DFT results

InGaZnO4 with an amorphous structure, Ga atom (bonded to 4 O; 3.48 Å from the defect) at interstitial H (charge -1; as H on metal; nearest metals In at 1.9 Å, In at 2.2 Å, Ga at 2.6 Å, Ga at 2.6 Å and Zn at 2.8 Å)
functional: r2SCAN
remark: such values missed their lab check; a learned potential made the glass; usually not the lowest form at this charge
quadrupole coupling C_Q of ⁷¹Ga: 15.2 MHz
field-gradient asymmetry η: 0.25